{"formula": "orthorhombic As1 Mg1 Na1 O4", "sg": "Pnma", "xc": "r²SCAN with spin–orbit coupling", "hole-band spin splitting [meV]": 0.00, "valence-band spin-splitting strength α_v [eV Å]": 0.00, "spin-orbit-induced spin splitting in the conduction band [meV]": 0.00, "linear spin-splitting coefficient of the conduction band [eV Å]": 0.00}
{"formula": "triclinic C₈H₁₀N₄O₄S", "sg": "P1̄", "xc": "HSE06", "calculated energy band gap [eV]": 2.43}